First-principles data

r²SCAN+rVV10 gives a free-standing Hf$_{0.5}$Zr$_{0.5}$O$_{2}$ slab (parent phase: tetragonal P42/nmc, orientation: (100), cation layers: 8) (indexed on a 3.6 × 3.6 × 5.2 Å cell, Hf and Zr in alternate planes, 1×2 cell, bare) (remark: not checked against measurements; it may have no barrier to the lower form; only metastable) an interplanar spacing of cation planes 1 and 2, indexed from the surface with the higher vacuum energy level of 1.474 Å, an interplanar spacing of cation planes 2 and 3, indexed from the surface with the higher vacuum energy level of 2.001 Å, an interplanar spacing of cation planes 3 and 4, indexed from the surface with the higher vacuum energy level of 1.678 Å, an interplanar spacing of cation planes 4 and 5, indexed from the surface with the higher vacuum energy level of 1.930 Å, an interplanar spacing of cation planes 5 and 6, indexed from the surface with the higher vacuum energy level of 1.625 Å and an interplanar spacing of cation planes 6 and 7, indexed from the surface with the higher vacuum energy level of 2.130 Å.

r2SCAN predicts that an O atom (bonded to 2 In and 1 Ga; 2.84 Å from the defect) at an O vacancy (charge 0; the missing O was bonded to 2 In and 2 Ga; nearest metals Ga at 1.7 Å, In at 2.3 Å, Ga at 2.4 Å, In at 2.5 Å and Ga at 3.5 Å) in amorphous In-Ga oxide (In:Ga = 3:1) (remark: such values missed their lab check; a learned potential made the glass; the structure isn't a minimum in HSE06; it may ionize in a larger cell) has a nuclear quadrupole coupling constant C_Q of ¹⁷O of 5.66 MHz and a η (EFG) of 0.32.

RPBE//rev-vdW-DF2 gives H elimination from SiHN(C(CH$_{3}$)(NCH(CH$_{3}$)$_{2}$))(CH(CH$_{3}$)$_{2}$)* on Ni/Si-terminated NiSi(010), lattice axes ordered b < a < c, yielding SiN(C(CH$_{3}$)(NCH(CH$_{3}$)$_{2}$))(CH(CH$_{3}$)$_{2}$)* + H* (remark: may include a sideways shift of the top layer, which this method favours) an energy barrier for the surface reaction from the adsorbed initial state of 0.97 eV.

HSE06 ΔSCF on r²SCAN+rVV10 geometries gives a Hf atom (bonded to 4 Cl and H) of intact adsorbed HfCl4 on Ge(100)-(2×1):H with H–Ge–Ge–H dimers (coverage 0.78 per nm²) (remark: not checked against measurements; less sure, as electrons probably drifted into a level that the hole pulls down; less sure for a transition metal in a compound) a Hf 4f7/2 CLS relative to Hf coordinated to 4 Cl in an isolated HfCl$_{4}$ molecule of -1.97 eV.

transition-state theory with Eckart tunneling on PBE0-D3(BJ)//ωB97X-D3(BJ) gives the gas-phase reaction Si(CH$_{3}$)$_{3}$(OH) + H$_{2}$O → Si(CH$_{3}$)$_{2}$(OH)$_{2}$ + CH$_{4}$ (remark: the same calculation in ωB97M-V missed its lab check on rates) a log₁₀ of the rate coefficient in cm³ molecule⁻¹ s⁻¹ at 100 °C in the high-pressure limit of -38.1, a log₁₀ of the rate coefficient in cm³ molecule⁻¹ s⁻¹ at 200 °C in the high-pressure limit of -33.3, a log₁₀ of the rate coefficient in cm³ molecule⁻¹ s⁻¹ at 300 °C in the high-pressure limit of -30.0 and a log₁₀ of the rate coefficient in cm³ molecule⁻¹ s⁻¹ at 400 °C in the high-pressure limit of -27.7.

r2SCAN predicts that an In atom (bonded to 5 O; 3.96 Å from the defect) at an O vacancy holding one H (charge +1; as H on metal; the missing O was bonded to 4 In; nearest metals In at 1.9 Å, In at 2.4 Å, In at 2.4 Å, In at 2.8 Å and Zn at 3.5 Å) in amorphous In-Zn-O with In:Zn = 2:1 (remark: not checked against measurements; a learned potential made the glass; without the cell's charged background, about 0.2 eV higher per unit of positive charge; with the core hole its sign may differ) has an initial-state contribution to the In 1s binding energy shift from the average over In atoms in the defect-free film of -0.03 eV and an In 1s BE shift (initial state only, same atom, defective minus pristine) of 0.01 eV.

LDA predicts that beryllium and tin co-doped GaN, hexagonal BN-like polymorph with planarity enforced, 8.33% and 8.33% of cation sites respectively (stress-free, one quasi-random Ga40Be4Sn4N48 cell) (remark: not checked against measurements) has a relative energy (wurtzite phase = 0) of 426.2 meV per formula unit.

r²SCAN+rVV10 predicts that the band of the bend of OH bonded to Si (mixed with the Si-O stretch of OH bonded to Si; motion of the slab's own bonds; the higher in wavenumber of 2 such; one mode per cell) at the reacting site before the step O-SiMe3* + AlMe2(OiPr) → O-AlMe(OiPr)* + SiMe4 (earlier: SiMe3(NMe2) binds at O-H and loses NMe2 as HNMe2) on (101) surface of α-cristobalite SiO$_{2}$ with 4.9 Q³ silanols/nm² (1.6 nm² cell) has a contrib. of named motion to band of 49 %.

r2SCAN gives a Zn atom (bonded to 4 O; 3.08 Å from the defect) at an O vacancy (charge +2; the missing O was bonded to 2 In and 2 Zn; nearest metals Zn at 2.2 Å, Zn at 2.7 Å, In at 2.8 Å, In at 3.0 Å and Zn at 3.1 Å) in amorphous In-Zn oxide (In:Zn = 1:2) (remark: not checked against measurements; a learned potential made the glass; without the cell's charged background, about 0.2 eV higher per unit of positive charge; with the core hole its sign may differ) an initial-state contribution to the Zn 1s binding energy shift from the average over Zn atoms in the defect-free film of 0.07 eV and a Zn 1s BE shift (initial state only, same atom, defective minus pristine) of 0.07 eV.

PBE0-D3(BJ)//ωB97X-D3(BJ) predicts that the gas-phase protolysis Cu(dmap)2 + N2H4 → Cu(NH2NH)(dmap) + Hdmap (Hdmap: 1-dimethylamino-2-propanol, dmap: 1-dimethylamino-2-propoxide) (remark: the same calculation in ωB97M-V missed its lab check on transition metals' reaction enthalpies) has a ΔH$_{rxn}$ at 298 K of 90.7 kJ/mol.

RPBE//rev-vdW-DF2 predicts that the reaction Si2H6* → SiH3SiH2* + H* on Rh(111) precovered with 2.5 Me-amd per nm² (1.57 nm² cell, Me-amd: N,N'-dimethylacetamidinate) (remark: not checked against measurements; it may split as it lands; an adsorbate has partly split) has a surface reaction energy ΔE, each adsorbate in its own cell of -2.53 eV.

RPBE//rev-vdW-DF2 predicts that the reaction SiClN(CH3)2* → SiN(CH3)2* + Cl* on Si-terminated MnP-type RhSi(011) (axes b < a < c) has an energy barrier for the surface reaction from the adsorbed initial state of 0.71 eV.

binary-encounter-Bethe (BEB) theory on G0W0 levels//ωB97X-D3(BJ) predicts that gaseous (SiMe2OMe)2O (name: 1,3-dimethoxytetramethyldisiloxane) (remark: not checked against measurements) has a 12 eV total electron ionisation (EI) cross-section of 0.534 Å², a 15 eV total electron ionisation (EI) cross-section of 2.97 Å², a 20 eV total electron ionisation (EI) cross-section of 9.65 Å², a 30 eV total electron ionisation (EI) cross-section of 19.5 Å², a 50 eV total electron ionisation (EI) cross-section of 27.8 Å² and a 70 eV total electron ionisation (EI) cross-section of 29.7 Å².

optB88-vdW//rev-vdW-DF2 predicts that the reaction Co(Me-amd)2* → Co(CH3NC(CH2)NCH3)(Me-amd)* + H* on Si-terminated CoSi2(111) precovered with 8.1 H per nm² (1.49 nm² cell, Me-amd: N,N'-dimethylacetamidinate) (remark: the same calculation in rev-vdW-DF2 missed its lab check on clean surfaces' barriers; it may split as it lands; the layer has a lower arrangement that the search missed) has an energy barrier for the surface reaction from the adsorbed initial state of 1.43 eV.

DD-r²SCAN predicts that Be on Si's site next to Cl on C's site in 4H-SiC in P63mc (on the hexagonal site of C and the quasi-cubic site of Si, net spin 0 μB at charge +1 and 1 μB at charge 0, in a metastable form at charge +1) (remark: the carrier changes its orbital on the way; from an extrapolated curve; such barriers missed their lab check, and real ones can be far lower) has a classical thermal barrier for hole capture from the 1D configuration-coordinate model, starting charge state 0 of 1.87 eV.

G₀W₀@r²SCAN + r²SCAN relaxation energies gives vanadium (V, which isn't a vacancy) on Li's site in ferroelectric LiNbO3 in R3c (remark: less sure for a partly filled d or f shell; the host's gap is unsure; not converged with the cell's size; not checked against measurements) a (+4/+3) thermodynamic transition level above the valence band edge of 2.38 eV.